Simulation summary

DFT-r2SCAN gives a Zr_Al substitutional defect at the Σ5 (310)[001] symmetric tilt GB in CuAl2 (θ) (Al substitutional site, 1.6 Å off the boundary plane, 1 solute/0.91 nm²) (remark: not checked against measurements) a segregation energy relative to a substitutional site in bulk CuAl2 (negative = favorable segregation) of 0.12 eV.